DFT results

Ga incorporated on the Al sublattice paired with a missing N atom in 2H-AlN (spin-1/2 center with charge +2, near-Cs symmetry) was studied in DD-PBE0 on HSE06 geometries, where its summed spin population Σρ(Al) equals 0.48 electrons, its summed spin population Σρ(Ga) equals 0.22 electrons and its summed spin population Σρ(N) equals 0.30 electrons. Within DD-PBE0 on HSE06 geometries, the Ta interstitial in corundum (Al$_2$O$_3$) (q = 0, S = 1/2, approximately C1 symmetry) is found to have a summed spin population Σρ(Al) of 0.07 electrons, a summed spin population Σρ(O) of 0.26 electrons and a summed spin population Σρ(Ta) of 0.68 electrons.